Simulation summary

Formula & System & Method & Remark & Core-level Ru 3d5/2 binding-energy shift (relative to the substrate's own line) [eV] \\
\hline
clean RuAl(110) & surface Ru atom (bonded to H, 6 Al and 4 Ru; 0.1 Å above the adsorbate-free surface's top heavy atom) beside reacted EtSH (split into C2H5S (on Ru) and H (on Ru)), surface concentration Γ = 1.00 nm⁻² & PBEsol ΔSCF on r2SCAN+rVV10 geometries & its lab check passed, but had no case like this; other products may be lower & -0.06 \\